Relaxed structures from a DFT study of these cases:
- C on O's site with added H near the interface of amorphous HfO2 on amorphous InGa3Zn2O8
- C on O's site near the interface of amorphous HfO2 on amorphous InGa3Zn2O8

They can include metastable forms and reference structures, such as a clean host or a free molecule. Learned potentials proposed many of the starting structures, and made any amorphous part.

A periodic cell (CGa30HHf40In10O159Zn20, charge +1), relaxed in HSE06:
261
Lattice="11 0 0 0 11 0 0 0 25.96" pbc="T T T"
O 6.276 8.403 0.006
Ga 0.859 4.855 0.173
O 0.635 1.344 0.398
Ga 1.798 9.373 0.569
O 4.506 5.752 0.726
O 4.288 10.991 0.664
O 10.273 5.858 0.933
O 0.468 8.117 0.851
O 3.435 8.465 0.908
Zn 4.765 1.892 0.996
In 9.752 2.438 1.103
O 7.724 9.964 1.292
Zn 7.296 0.848 1.693
O 1.82 5.52 1.655
O 7.177 5.857 1.706
Zn 7.072 7.973 1.782
In 9.785 9.798 1.839
O 1.042 10.38 1.966
Ga 1.403 1.293 2.148
O 6.221 2.623 2.139
Zn 5.7 4.581 2.083
Ga 4.49 9.777 2.096
O 3.151 2.028 2.192
Ga 0.504 6.781 2.258
O 0.589 3.025 2.399
In 3.461 6.769 2.446
O 9.005 7.784 2.365
O 9.347 0.857 2.474
O 8.915 3.739 2.548
Ga 8.891 5.63 2.533
Zn 2.605 3.847 2.695
O 5.21 8.08 2.865
O 5.775 0.05 2.97
O 1.72 7.856 3.133
O 4.212 4.914 3.365
O 10.592 5.802 3.542
O 3.343 10.172 3.487
Zn 7.556 2.885 3.605
Zn 4.051 1.014 3.708
Ga 1.514 9.653 3.74
Ga 0.14 4.071 3.88
O 10.279 9.64 3.994
O 1.161 0.755 4.098
O 8.19 6.051 4.303
In 10.077 0.789 4.506
In 9.039 7.956 4.515
Ga 6.742 10.643 4.453
O 1.875 4.27 4.566
Ga 5.429 7.875 4.717
O 7.082 8.882 4.697
O 8.014 0.961 4.935
O 3.457 6.898 4.882
O 10.225 2.972 5.038
O 6.611 3.57 5.087
Ga 3.434 5.059 5.149
O 3.683 1.967 5.282
Ga 7.216 5.197 5.552
O 1.593 9.279 5.59
O 5.888 6.433 5.717
O 5.845 0.24 5.949
In 1.895 1.282 6.014
Zn 5.062 2.935 6.146
Ga 2.748 8.014 6.133
O 4.558 8.682 6.342
O 9.718 7.894 6.481
O 10.791 0.326 6.579
Ga 7.404 1.121 6.733
Zn 10.995 9.321 6.686
Ga 10.425 3.427 6.798
O 4.056 4.547 6.828
Ga 4.706 10.384 7.071
O 1.03 2.667 7.3
O 7.934 5.188 7.275
O 10.518 5.165 7.325
O 2.997 0.003 7.373
Zn 5.65 7.196 7.427
O 6.305 2.342 7.558
O 9.075 2.351 7.582
Ga 9.105 6.613 7.658
O 2.061 7.413 7.731
O 8.266 10.781 7.755
Ga 9.864 0.672 8.174
O 7.403 7.633 8.207
Zn 0.925 5.892 8.279
O 5.735 10.391 8.578
In 7.683 3.634 8.677
Ga 7.404 9.407 8.739
O 0.405 9.749 8.67
Ga 4.184 4.656 8.753
O 4.568 6.659 8.93
Ga 2.176 10.321 8.877
Zn 1.738 2.635 9.007
Zn 5.413 1.614 9.149
O 3.719 2.873 9.137
O 10.119 6.877 9.317
Ga 2.874 7.383 9.462
O 5.959 4.583 9.556
O 2.376 5.449 9.579
O 3.427 9.186 9.618
O 1.911 0.76 9.947
O 9.866 0.962 10.019
Ga 10.732 8.642 10.015
O 7.144 2.084 10.08
O 8.926 9.265 10.053
In 6.293 6.573 10.281
O 6.409 8.852 10.408
O 8.831 4.204 10.479
O 1.357 7.787 10.619
Ga 4.865 9.938 10.596
O 4.801 0.749 10.727
O 1.104 3.12 10.757
Ga 9.508 5.931 10.866
Ga 8.305 1.054 11.013
Zn 0.452 0.419 11.109
In 3.251 1.976 11.196
Ga 1.833 4.793 11.341
Zn 7.17 3.509 11.53
Ga 7.866 9.129 11.533
O 3.484 3.982 11.705
O 0.021 5.293 11.72
C 7.916 6.557 11.81
O 0.054 9.559 11.835
O 4.862 6.673 11.873
In 10.281 3.165 12.051
O 7.684 10.776 12.23
H 7.668 5.702 12.438
O 4.757 9.523 12.386
O 8.325 2.16 12.52
Ga 1.172 8.011 12.49
Ga 4.631 5.034 12.568
O 7.766 7.72 12.697
O 10.959 1.28 12.787
O 2.781 0.892 12.898
O 2.125 6.285 12.859
O 6.165 4.122 12.978
Zn 5.641 7.992 13.078
O 1.277 3.647 13.393
O 10.662 7.375 13.438
Zn 10.41 10.431 13.451
Zn 3.525 10.214 13.592
O 9.725 4.201 13.839
Hf 0.336 5.453 13.894
O 2.187 8.628 13.992
Hf 7.406 0.878 14.134
Hf 1.549 1.853 14.126
O 4.293 5.224 14.425
Hf 3.215 6.931 14.709
Zn 9.234 7.499 14.684
O 8.93 10.697 14.684
O 5.722 2.041 14.751
O 5.027 7.91 14.888
O 0.563 10.809 15.039
Hf 5.762 4.033 15.073
O 6.155 10.623 15.264
O 8.461 2.135 15.368
O 1.712 5.692 15.4
O 3.006 2.374 15.511
O 3.34 10.55 15.501
O 7.36 5.059 15.607
O 10.134 5.92 15.648
O 0.367 2.196 15.767
Hf 9.171 4.074 15.836
O 8.03 8.054 15.986
Hf 9.941 0.834 16.112
Hf 4.594 0.975 16.139
Hf 1.619 9.471 16.148
Hf 6.175 8.867 16.418
O 2.78 7.726 16.575
O 0.02 8.106 16.663
O 5.428 3.946 17.055
O 10.98 4.113 17.081
Hf 0.711 6.197 17.112
Hf 1.826 2.977 17.158
O 5.53 7.167 17.52
O 10.109 10.375 17.494
O 5.952 1.19 17.619
O 8.454 4.248 17.73
Hf 9.148 8.495 17.737
Hf 6.85 5.568 17.835
O 9.536 1.823 17.883
O 3.506 1.874 17.895
O 7.48 9.643 17.91
O 4.939 9.697 17.892
O 2.14 10.138 17.871
O 2.195 4.815 18.018
Hf 3.719 8.05 18.442
O 1.053 1.776 18.564
O 8.264 6.836 18.612
Hf 5.278 2.813 18.827
Hf 10.073 3.633 18.924
O 10.769 5.75 18.922
O 1.68 7.489 18.949
Hf 6.414 10.926 19.224
Hf 10.088 0.412 19.255
Hf 2.677 0.501 19.33
O 6.108 4.719 19.459
O 10.156 8.425 19.518
O 3.86 6.425 19.665
O 6.918 2.067 19.809
Hf 1.793 5.604 19.93
O 4.631 0.92 19.984
O 3.266 9.397 20.067
O 8.372 10.787 20.096
O 0.79 10.768 20.169
O 0.741 3.89 20.331
O 8.867 4.521 20.274
O 4.193 3.432 20.449
Hf 9.474 6.497 20.446
O 9.888 2.065 20.456
Hf 0.985 8.757 20.499
O 6.143 9.746 20.924
O 2.366 1.598 21.134
Hf 4.738 5.315 21.209
Hf 7.584 3.27 21.284
O 0.424 6.791 21.255
O 8.056 7.68 21.294
Hf 0.566 2.281 21.549
O 2.665 5.597 21.749
Hf 8.109 9.622 21.796
Hf 4.374 9.048 21.871
O 10.273 9.46 21.916
Hf 4.206 2.009 22.022
O 6.634 4.913 22
O 5.29 7.184 22.007
O 2.29 8.437 22.13
O 6.219 2.156 22.509
O 9.145 5.734 22.474
O 4.233 10.964 22.526
O 8.695 2.822 22.914
O 4.235 3.974 22.911
Hf 7.238 6.687 22.945
O 0.478 3.466 23.135
Hf 1.637 6.772 23.08
O 0.43 0.932 23.239
O 7.183 8.717 23.462
O 8.672 10.749 23.47
Hf 10.66 10.146 23.727
Hf 9.663 4.37 23.852
O 3.167 1.71 24.02
O 0.35 8.211 23.968
O 4.27 8.926 24.01
Hf 7.097 2.221 24.411
O 3.1 6.366 24.406
O 0.309 5.794 24.499
O 5.788 5.979 24.465
Hf 3.928 10.861 24.566
O 6.084 0.32 24.695
Hf 1.271 2.175 24.681
O 8.462 6.637 24.73
Hf 4.139 4.493 24.795
O 8.02 3.966 25.013
O 1.931 10.308 24.974
Hf 7.501 9.947 25.13
O 5.416 3.014 25.408
Hf 10.192 7.364 25.384
Hf 4.629 7.465 25.36
O 10.666 3.5 25.527
O 2.325 3.825 25.469
O 9.598 9.416 25.474
Zn 7.217 5.512 25.8
O 8.218 1.332 25.888

A periodic cell (CGa30HHf40In10O159Zn20, net moment 1 μB), relaxed in HSE06:
261
Lattice="11 0 0 0 11 0 0 0 25.96" pbc="T T T"
O 6.261 8.402 0.013
Ga 0.855 4.854 0.167
O 0.634 1.346 0.399
Ga 1.794 9.368 0.565
O 4.5 5.753 0.731
O 4.283 10.991 0.665
O 0.477 8.1 0.843
O 10.264 5.85 0.933
O 3.429 8.464 0.909
Zn 4.759 1.892 0.996
In 9.751 2.439 1.108
O 7.709 9.969 1.294
Zn 7.29 0.853 1.694
O 1.815 5.515 1.652
O 7.173 5.855 1.703
Zn 7.065 7.971 1.782
In 9.776 9.805 1.831
O 1.034 10.375 1.956
Ga 1.399 1.291 2.15
O 6.215 2.621 2.14
Zn 5.696 4.58 2.08
Ga 4.488 9.776 2.095
O 3.147 2.029 2.192
Ga 0.499 6.774 2.255
O 9.003 7.785 2.35
O 0.584 3.024 2.402
In 3.456 6.768 2.449
O 9.34 0.857 2.476
O 8.9 3.732 2.547
Ga 8.884 5.62 2.531
Zn 2.604 3.848 2.694
O 5.207 8.08 2.862
O 5.767 0.051 2.976
O 1.712 7.849 3.134
O 4.212 4.913 3.364
O 10.584 5.795 3.538
O 3.332 10.169 3.477
Zn 7.548 2.881 3.614
Zn 4.043 1.009 3.712
Ga 1.5 9.649 3.733
Ga 0.144 4.07 3.889
O 10.284 9.637 3.975
O 1.159 0.751 4.09
O 8.179 6.05 4.295
In 10.075 0.784 4.509
In 9.038 7.956 4.497
Ga 6.738 10.645 4.459
O 1.88 4.282 4.56
Ga 5.431 7.874 4.715
O 7.083 8.882 4.678
O 8.016 0.952 4.946
O 3.464 6.902 4.878
O 10.232 2.96 5.034
O 6.597 3.574 5.084
Ga 3.443 5.06 5.152
O 3.675 1.959 5.285
Ga 7.213 5.196 5.555
O 1.596 9.284 5.583
O 5.89 6.437 5.72
O 5.849 0.237 5.956
In 1.894 1.249 6.021
Ga 2.758 8.025 6.129
Zn 5.06 2.915 6.162
O 4.566 8.69 6.334
O 9.733 7.889 6.445
O 10.791 0.314 6.569
Zn 0.005 9.311 6.696
Ga 7.419 1.094 6.76
Ga 10.43 3.404 6.8
O 4.057 4.536 6.824
Ga 4.721 10.382 7.094
O 1.031 2.636 7.309
O 10.539 5.149 7.277
O 7.945 5.188 7.271
Zn 5.673 7.226 7.426
O 3.001 10.987 7.375
O 6.312 2.328 7.563
O 9.077 2.329 7.573
Ga 9.11 6.622 7.626
O 2.062 7.425 7.718
O 8.284 10.764 7.789
Ga 9.885 0.657 8.189
O 7.419 7.666 8.197
Zn 0.93 5.897 8.253
O 5.755 10.417 8.587
In 7.68 3.62 8.679
O 0.402 9.764 8.67
Ga 4.194 4.656 8.754
Ga 7.421 9.416 8.832
O 4.558 6.673 8.905
Ga 2.183 10.319 8.891
Zn 1.762 2.632 9.009
O 3.742 2.866 9.136
Zn 5.44 1.579 9.176
O 10.203 6.876 9.215
O 5.97 4.609 9.531
Ga 2.861 7.388 9.46
O 2.384 5.452 9.578
O 3.442 9.182 9.604
O 1.927 0.757 9.955
O 9.88 0.955 10.026
Ga 10.726 8.655 10.025
O 7.153 2.084 10.097
O 8.934 9.239 10.126
In 6.258 6.625 10.25
O 8.944 4.101 10.417
O 6.409 8.883 10.454
O 1.347 7.799 10.618
Ga 9.611 5.852 10.707
Ga 4.852 9.925 10.661
O 4.805 0.739 10.762
O 1.163 3.112 10.772
Ga 8.295 0.992 11.012
Zn 0.466 0.423 11.123
In 3.268 1.994 11.205
Ga 1.868 4.797 11.372
C 8.03 6.581 11.457
Zn 7.26 3.522 11.556
O 3.534 4.007 11.708
O 0.049 5.291 11.696
Ga 7.901 8.908 11.662
O 4.922 6.708 11.897
O 0.091 9.58 11.854
In 10.306 3.145 12.045
O 7.692 10.725 12.2
H 7.779 6.066 12.382
O 4.598 9.448 12.4
O 8.351 2.129 12.513
Ga 1.154 8.024 12.504
Ga 4.694 5.065 12.557
O 10.98 1.278 12.806
O 2.8 0.93 12.921
O 2.122 6.311 12.857
O 6.231 4.165 12.975
Zn 5.674 8.056 13.174
O 7.617 8.219 13.32
O 1.278 3.678 13.378
O 10.631 7.395 13.438
Zn 10.397 10.416 13.463
Zn 3.466 10.224 13.629
O 9.716 4.209 13.814
Hf 0.293 5.498 13.882
Hf 7.419 0.827 14.096
Hf 1.556 1.895 14.124
O 2.135 8.626 14.052
O 4.304 5.229 14.412
Zn 8.99 7.501 14.54
O 5.732 2.034 14.713
Hf 3.195 6.924 14.716
O 8.932 10.69 14.714
O 4.946 7.935 14.966
Hf 5.764 4.023 15.053
O 0.548 10.805 15.058
O 8.47 2.137 15.345
O 6.141 10.623 15.277
O 1.685 5.676 15.388
O 3.02 2.411 15.511
O 3.316 10.575 15.533
O 7.35 5.064 15.604
O 10.104 5.94 15.628
O 0.385 2.196 15.774
Hf 9.158 4.09 15.816
Hf 9.939 0.846 16.112
Hf 4.606 0.987 16.118
O 7.986 7.939 16.12
Hf 1.589 9.46 16.158
Hf 6.174 8.861 16.432
O 2.726 7.69 16.602
O 0.01 8.111 16.71
O 5.43 3.941 17.039
O 10.967 4.116 17.073
Hf 0.689 6.2 17.089
Hf 1.828 2.984 17.157
O 10.108 10.38 17.501
O 5.946 1.197 17.62
O 5.505 7.174 17.55
O 8.454 4.265 17.724
Hf 9.142 8.492 17.744
Hf 6.854 5.599 17.819
O 9.527 1.828 17.889
O 3.501 1.877 17.896
O 4.947 9.695 17.927
O 7.489 9.679 17.913
O 2.154 10.101 17.895
O 2.183 4.821 18.02
Hf 3.697 8.066 18.442
O 1.053 1.774 18.564
O 8.251 6.839 18.669
Hf 5.277 2.826 18.811
Hf 10.062 3.641 18.913
O 10.762 5.758 18.921
O 1.668 7.505 18.988
Hf 6.405 10.927 19.22
Hf 10.075 0.414 19.256
Hf 2.674 0.498 19.32
O 6.094 4.739 19.439
O 10.141 8.429 19.546
O 3.843 6.433 19.668
O 6.912 2.083 19.807
Hf 1.781 5.615 19.924
O 4.626 0.926 19.989
O 3.265 9.407 20.09
O 8.362 10.799 20.115
O 0.78 10.778 20.176
O 0.734 3.893 20.331
O 8.865 4.52 20.28
O 4.194 3.436 20.442
Hf 9.463 6.501 20.447
O 9.88 2.071 20.456
Hf 0.971 8.765 20.51
O 6.139 9.747 20.93
O 2.366 1.597 21.135
Hf 4.732 5.321 21.19
Hf 7.583 3.272 21.281
O 0.41 6.791 21.271
O 8.056 7.686 21.32
Hf 0.565 2.28 21.534
O 2.657 5.596 21.748
Hf 8.1 9.629 21.803
Hf 4.372 9.051 21.87
O 10.266 9.471 21.931
Hf 4.208 2.006 22.006
O 6.626 4.915 21.99
O 5.283 7.184 22.01
O 2.281 8.44 22.144
O 6.218 2.155 22.512
O 9.127 5.727 22.491
O 4.235 10.965 22.532
O 8.69 2.809 22.915
O 4.229 3.97 22.904
Hf 7.225 6.688 22.949
O 0.476 3.46 23.13
Hf 1.628 6.772 23.075
O 0.425 0.932 23.24
O 7.156 8.726 23.465
O 8.664 10.748 23.486
Hf 10.655 10.149 23.737
Hf 9.665 4.355 23.842
O 3.163 1.71 24.024
O 0.338 8.211 23.974
O 4.259 8.926 24.017
Hf 7.095 2.223 24.411
O 3.091 6.361 24.41
O 0.297 5.792 24.498
O 5.776 5.975 24.466
Hf 3.924 10.862 24.566
O 6.081 0.322 24.705
Hf 1.268 2.171 24.677
O 8.437 6.675 24.742
Hf 4.132 4.49 24.783
O 8.015 3.976 25.001
O 1.924 10.309 24.973
Hf 7.49 9.941 25.132
O 5.413 3.018 25.409
Hf 10.183 7.362 25.387
Hf 4.617 7.462 25.361
O 10.662 3.497 25.526
O 2.319 3.824 25.464
O 9.596 9.422 25.492
Zn 7.213 5.517 25.797
O 8.215 1.345 25.895

A periodic cell (CGa30HHf40In10O159Zn20, charge -1), relaxed in HSE06:
261
Lattice="11 0 0 0 11 0 0 0 25.96" pbc="T T T"
O 6.306 8.411 0.015
Ga 0.855 4.856 0.172
O 0.614 1.32 0.356
Ga 1.806 9.339 0.548
O 4.327 0.013 0.646
O 4.41 5.85 0.627
O 0.574 7.998 0.781
O 10.263 5.836 0.938
O 3.468 8.506 0.879
Zn 4.804 1.924 1.012
In 9.719 2.429 1.074
O 7.71 9.98 1.319
Zn 7.283 0.836 1.731
O 1.819 5.478 1.661
O 7.125 5.782 1.779
Zn 7.055 7.939 1.792
In 9.767 9.829 1.831
O 1 10.346 1.918
Ga 1.384 1.275 2.116
O 3.141 2.01 2.148
Ga 4.502 9.768 2.07
O 6.304 2.496 2.202
Ga 0.528 6.752 2.255
O 9.008 7.784 2.297
O 0.571 3 2.36
In 3.498 6.74 2.38
O 9.344 0.883 2.498
O 8.936 3.731 2.549
Ga 8.897 5.623 2.514
Zn 2.591 3.818 2.656
Zn 5.967 4.397 2.681
O 5.218 8.06 2.852
O 5.745 10.993 3.012
O 1.744 7.841 3.096
O 4.19 4.887 3.335
O 3.309 10.166 3.417
O 10.591 5.794 3.53
Zn 4.036 0.985 3.67
Zn 7.82 2.692 3.744
Ga 1.508 9.634 3.701
Ga 0.103 4.042 3.845
O 10.288 9.634 3.948
O 1.172 0.749 4.061
O 8.188 6.085 4.264
In 10.107 0.746 4.543
O 1.842 4.23 4.512
In 9.05 7.965 4.47
Ga 6.728 10.639 4.495
O 6.512 3.744 4.738
Ga 5.441 7.867 4.706
O 7.1 8.878 4.657
O 3.465 6.891 4.835
O 8.015 0.975 4.936
O 10.158 2.953 4.995
Ga 3.368 5.061 5.097
O 3.696 1.958 5.227
Ga 7.231 5.222 5.527
O 1.603 9.28 5.544
O 5.917 6.458 5.742
O 5.896 0.211 6.016
In 1.922 1.268 6.002
Zn 5.09 2.973 6.021
Ga 2.768 8.021 6.085
O 4.561 8.691 6.278
O 9.763 7.895 6.398
O 10.834 0.298 6.56
O 4.024 4.547 6.731
Zn 0.036 9.295 6.693
Ga 7.465 1.1 6.829
Ga 10.386 3.412 6.782
O 10.611 5.184 7.112
Ga 4.734 10.349 7.108
O 8.046 5.101 7.166
O 1.012 2.655 7.258
O 6.323 2.426 7.384
O 3.022 10.995 7.353
O 9.076 2.241 7.482
Ga 9.16 6.583 7.545
Zn 5.703 7.252 7.453
O 2.063 7.44 7.671
O 8.325 10.695 7.768
Ga 9.904 0.624 8.207
Zn 0.931 5.899 8.209
O 7.497 7.596 8.15
Ga 4.187 4.712 8.637
O 5.77 10.164 8.577
In 7.753 3.635 8.731
O 0.381 9.777 8.658
Ga 7.482 9.326 8.815
O 4.569 6.713 8.915
Ga 2.169 10.359 8.871
Zn 1.687 2.687 8.978
Zn 5.39 1.825 9.063
O 3.683 2.944 9.052
O 10.241 6.872 9.14
O 5.948 4.596 9.272
Ga 2.858 7.417 9.412
O 2.38 5.496 9.535
O 3.404 9.204 9.575
O 7.204 1.906 9.722
O 1.883 0.806 9.906
O 9.519 3.911 9.875
Ga 10.72 8.622 9.994
O 9.897 0.94 10.051
O 8.94 9.191 10.16
In 6.323 6.477 10.27
O 4.748 0.754 10.507
Ga 9.627 5.654 10.508
O 6.459 8.787 10.488
Ga 4.913 9.936 10.507
O 1.34 7.823 10.592
O 1.302 3.153 10.793
Ga 8.255 1.227 10.949
Zn 0.483 0.425 11.13
In 3.304 2.066 11.099
Ga 1.935 4.904 11.355
C 8.003 5.926 11.428
O 3.581 4.063 11.713
O 0.066 5.292 11.661
Ga 7.858 9.189 11.676
O 0.083 9.611 11.838
In 10.444 3.127 11.92
O 5.007 6.621 11.949
O 7.588 10.964 12.149
H 8.062 6.704 12.184
O 4.625 9.52 12.295
O 8.425 2.331 12.421
Zn 7.782 4.27 12.484
Ga 1.14 8.078 12.469
Ga 4.828 4.975 12.626
O 2.083 6.362 12.802
O 2.961 1.093 12.879
O 0.133 1.307 12.867
Zn 5.671 8.093 13.078
O 7.634 8.318 13.222
O 6.088 3.839 13.309
O 1.198 3.743 13.421
O 10.617 7.453 13.413
Zn 10.385 10.491 13.421
Zn 3.461 10.298 13.51
O 9.543 4.298 13.738
Hf 0.187 5.532 13.818
O 2.161 8.694 13.979
Hf 7.378 0.972 14.063
Hf 1.784 2.04 14.138
O 4.197 5.263 14.397
Zn 9.023 7.721 14.466
Hf 3.147 6.946 14.63
O 8.839 10.796 14.616
O 4.942 7.92 14.884
O 5.692 1.874 14.986
O 0.258 10.49 15.137
O 6.188 10.505 15.228
O 8.529 2.195 15.306
Hf 5.274 3.822 15.271
O 1.588 5.775 15.297
O 3.047 10.86 15.363
O 3.151 2.877 15.492
O 10.005 5.943 15.603
O 7.039 4.939 15.723
O 0.673 1.892 15.829
Hf 8.918 4.191 15.767
Hf 9.941 0.829 16.069
O 8.054 7.976 16.08
Hf 1.58 9.442 16.13
Hf 4.726 0.559 16.291
Hf 6.182 8.733 16.329
O 2.72 7.696 16.549
O 10.978 8.09 16.788
O 10.936 4.023 16.948
Hf 0.587 6.152 17.008
Hf 1.873 2.968 17.172
O 5.272 3.99 17.277
O 4.731 9.741 17.423
O 9.907 10.396 17.521
O 5.497 7.179 17.578
O 6.029 1.146 17.738
O 8.43 4.276 17.731
Hf 9.077 8.485 17.792
O 3.506 1.771 17.864
O 9.574 1.841 17.858
Hf 6.767 5.523 17.881
O 2.107 10.124 17.872
O 2.123 4.838 17.963
O 7.322 9.561 18.03
Hf 3.674 8.058 18.387
O 1.06 1.771 18.637
O 8.199 6.803 18.676
Hf 5.266 2.753 18.903
Hf 10.084 3.635 18.855
O 10.746 5.745 18.871
O 1.699 7.547 19.026
Hf 10.177 0.461 19.224
Hf 2.692 0.474 19.336
Hf 6.568 10.994 19.363
O 6.168 4.641 19.581
O 3.855 6.377 19.614
O 10.103 8.391 19.573
O 6.972 2.058 19.875
Hf 1.79 5.636 19.878
O 4.662 0.926 20.016
O 3.493 9.419 19.986
O 8.48 10.799 20.149
O 0.83 10.72 20.164
O 0.75 3.919 20.297
O 8.893 4.49 20.257
O 9.913 2.078 20.45
Hf 9.44 6.466 20.43
O 4.154 3.433 20.469
Hf 0.894 8.731 20.53
O 6.232 9.807 21.03
O 2.362 1.593 21.141
Hf 4.712 5.327 21.221
Hf 7.573 3.343 21.298
O 0.388 6.758 21.259
O 8.077 7.683 21.335
Hf 0.576 2.344 21.527
O 2.648 5.604 21.714
Hf 4.407 9.072 21.847
Hf 8.191 9.615 21.851
O 5.301 7.208 21.998
O 10.327 9.463 21.963
Hf 4.183 2.03 22.055
O 6.599 4.934 22.064
O 2.302 8.438 22.069
O 6.194 2.183 22.52
O 9.111 5.698 22.454
O 4.211 10.983 22.523
O 4.206 4.003 22.933
O 8.648 2.868 22.952
Hf 7.259 6.681 22.972
O 0.441 3.496 23.136
Hf 1.634 6.773 23.055
O 0.447 0.951 23.225
O 7.292 8.697 23.534
O 8.738 10.752 23.516
Hf 10.727 10.162 23.779
Hf 9.613 4.411 23.915
O 3.153 1.716 24.03
O 0.339 8.197 23.964
O 4.28 8.955 23.984
O 3.124 6.399 24.326
Hf 7.083 2.214 24.409
O 0.314 5.796 24.504
O 5.819 5.986 24.477
Hf 3.926 10.868 24.563
O 6.085 0.312 24.653
Hf 1.252 2.204 24.661
O 8.504 6.46 24.746
Hf 4.133 4.531 24.832
O 1.909 10.28 24.947
O 8.033 3.89 25.136
Hf 7.528 9.995 25.167
Hf 4.654 7.487 25.329
O 5.413 3.027 25.411
Hf 10.189 7.353 25.396
O 10.669 3.498 25.531
O 2.32 3.839 25.461
O 9.638 9.408 25.533
O 8.213 1.251 25.86
Zn 7.136 5.417 25.877
